## hexagonal Mg2ZnS3 in P6_3/mcm, using the Mg2ZnSe3 cell parameters
SCAN results
theoretical energy gap: 2.68 eV